{"compound": "InCu3Au4Sn4", "space_group": "C2/m", "system": "(100) surface, 19.9 Å film", "method": "GAM", "WF [eV]": 4.24}
{"compound": "VScLaAsO8", "space_group": "I-4m2, #119", "method": "HSE06 hybrid DFT", "volume [A^3/atom]": 13.4}
{"compound": "Y2Ni2Te", "space_group": "P-6m2", "system": "(11-20) surface, 8.0 Å film", "method": "HSE06 hybrid DFT", "calculated band-gap energy [eV]": 0.00}
{"compound": "Cd2HgS2Se", "space_group": "Imm2", "method": "HSE06 hybrid DFT", "unit cell dimension a [Å]": 4.235, "lattice parameter b [Å]": 4.234, "lattice parameter c [Å]": 17.91, "ρ_calc [g/cm³]": 5.877, "mean distance to the closest neighbouring atom [Å]": 2.575, "minimum distance between any two atoms [Å]": 2.555}
{"compound": "Y5Bi4S", "space_group": "I4/m", "system": "(110) surface, 20.4 Å film", "method": "DFT (PBEsol)", "surface formation energy [J/m2]": 0.85}
{"compound": "Zr2PS2", "space_group": "R-3m, #166", "method": "r2SCAN+D3(BJ)", "ΔHf [eV/atom]": -1.74}
{"compound": "W2Si", "space_group": "Fddd, #70", "system": "aluminum substituting for silicon (Al(Si)), 1/12 substitution", "method": "HSE06 hybrid DFT", "substitution energy [eV]": 0.85}
{"compound": "Pd3Sc2Mg", "space_group": "P-3m1, #164", "method": "r2SCAN meta-GGA", "ΔHf [eV/atom]": -0.88}
{"compound": "SnGaBa2As(100) slab", "space_group": "P2_1/m, #11", "system": "film thickness 7.5 Å", "method": "r2SCAN meta-GGA", "IP [eV]": 2.92}
{"compound": "Sc2AsSb", "space_group": "P63/mmc", "system": "neutral Li interstitial, 32-atom cell", "method": "r2SCAN meta-GGA", "maximum change in position of a host atom [Å]": 0.131}
{"compound": "Cu7Ni5", "space_group": "P3m1, #156", "system": "manganese substituting for copper (Mn(Cu)) (site 6 of 7), x_Mn = 4.76%", "method": "r2SCAN meta-GGA", "unit cell dimension a [Å]": 2.499, "lattice parameter c [Å]": 24.66, "mean distance between the dopant and its 12 nearest neighbours [Å]": 2.539, "volumetric strain based on volume per atom [%]": 0.797}
{"compound": "ordered Ga0.5Al0.5Cl2(001) slab", "space_group": "P2_1/c, #14", "system": "film thickness 4.7 Å", "method": "vdW-DF3-opt2", "IP [eV]": 7.19}
{"compound": "ZnSnGe2O6(010) slab", "space_group": "C2/c, #15", "system": "film thickness 10.2 Å", "method": "vdW-DF-C09", "electron affinity [eV]": 4.03}
{"compound": "Y2LiNaF8", "space_group": "Cmcm, #63", "system": "oxygen substituting for fluorine (O(F)) (next to 1 Na and 2 Y), 1/16 substitution", "method": "HSE06 hybrid DFT", "substitution energy [eV]": 4.24}
{"compound": "ordered Sn0.4Si0.2Ge0.4", "space_group": "P1, #1", "method": "HSEsol", "remark": "doubtful: the average over energy may be far from the value at the Fermi level itself, and can even change the other way", "density of states within about 0.4 eV of the Fermi energy [states/eV per atom]": 0.029}
{"compound": "Ru3Sn7", "space_group": "Im-3m", "system": "In substituting for Sn (7-fold site), 1 in 28", "method": "DFT (PBEsol)", "remark": "doubtful", "substitution energy [eV]": 0.66}
{"compound": "NbTe2", "space_group": "P-6m2", "system": "sheet, 1 layer", "method": "PET-OMAD-S (machine-learned potential)", "remark": "doubtful: it includes the strain energy of another functional's geometry", "ΔHf [eV/atom]": -0.42}
{"compound": "Ta2Sr4PN5", "space_group": "C2/c, #15", "system": "distant pair", "method": "r2SCAN meta-GGA", "pair interaction energy E_int (negative values indicate attraction) [eV]": -0.499}
{"compound": "ScInZnSe3", "space_group": "Cmcm", "system": "(110) surface, 3.7 Å film", "method": "optPBE-vdW", "remark": "doubtful: it includes the strain energy of another functional's geometry", "surface formation energy [J/m2]": 0.60}
{"compound": "SnCd2SiAs4", "space_group": "I-4, #82", "system": "tantalum substituting for tin (Ta(Sn)), 1/4 substitution", "method": "r2SCAN meta-GGA", "M_tot per cell [Bohr magnetons]": 1, "highest spin magnetic moment among all atomic sites [Bohr magnetons]": 0.621}
{"compound": "TiRhPtAu", "space_group": "I-4m2", "method": "PET-MAD-S 1.6 (machine-learned potential)", "elastic constant C44 [GPa]": 101.2, "Poisson's ratio (Hill)": 0.324, "polycrystalline longitudinal sound velocity [km s⁻¹]": 4.511, "vt (polycrystal) [km s⁻¹]": 2.302, "Debye temperature derived from elastic moduli [K]": 309.2}
{"compound": "Ga4SiGeTe2", "space_group": "I-4", "method": "PET-OMat-S+D3(BJ) (machine-learned potential)", "polycrystalline shear modulus in the Voigt-Reuss-Hill approximation [GPa]": 28.19, "polycrystalline Young's modulus (Hill) [GPa]": 71.33, "maximum phonon frequency at Γ (simulation cell) [cm-1]": 382.9, "enthalpy of mixing ΔH_mix from the I-42d end members Ga2GeTe and Ga2SiTe [meV atom⁻¹]": 1.007, "Poisson's ratio (Hill)": 0.265, "polycrystalline longitudinal sound velocity [km s⁻¹]": 4.185}
{"compound": "TiAsS4", "space_group": "P2/m, #10", "method": "HSE06+D3(BJ)", "density of states within about 0.2 eV of the Fermi energy [states/eV per atom]": 0.223}
{"compound": "ordered Sn0.5Ge0.5Se", "space_group": "Cm, #8", "system": "neutral antisite germanium on the selenium sublattice (Ge(Se)) (site 1 of 8), relative to the pure elements, supercell of 48 atoms", "method": "DFT (PBEsol)", "E_form [eV]": 1.58}
{"compound": "Pt4B", "space_group": "R-3m, #166", "method": "vdW-DF3-opt2", "density of states within about 0.2 eV of the Fermi energy [states/eV per atom]": 0.653}
{"compound": "Pd2Te3", "system": "(10-10)-cut slab, roughly 11 Å in thickness, outermost Te sites occupied by S", "method": "optPBE-vdW", "calculated band-gap energy [eV]": 0.00}
{"compound": "PbThRb2S4", "space_group": "P2/m, #10", "system": "bromine substituting for sulfur (Br(S)) (next to 1 Pb, 3 Rb and 2 Th), x_Br = 6.25%", "method": "r2SCAN+rVV10", "remark": "doubtful: the moment doesn't fit the electron count, so bands are partly filled on this k-mesh", "M_tot per cell [Bohr magnetons]": 0.830, "highest spin magnetic moment among all atomic sites [Bohr magnetons]": 0.078}
{"compound": "Bi2Sb2Te3", "space_group": "R-3m, #166", "system": "neutral vacancy on the antimony sublattice (V(Sb)), supercell of 28 atoms", "method": "HSE06 hybrid DFT", "calculated HOMO-LUMO gap [eV]": 0.000}
{"compound": "Pd2Cu2Sn", "space_group": "C2/m", "system": "(001) surface, 13.6 Å film", "method": "r2SCAN meta-GGA", "WF [eV]": 4.39}
{"compound": "ordered In0.25Ga0.75Se", "system": "2D slab", "method": "DFT (PBEsol)", "remark": "doubtful", "IP [eV]": 5.93}
{"compound": "A15 V3Ge", "space_group": "Pm-3n", "system": "Re substituting for V, 1 in 24", "method": "r2SCAN meta-GGA", "substitution energy [eV]": -0.37}
{"compound": "NiCu3RhTa", "space_group": "R3m, #160", "method": "rMS-RPBEl", "ΔHf [eV/atom]": -0.16}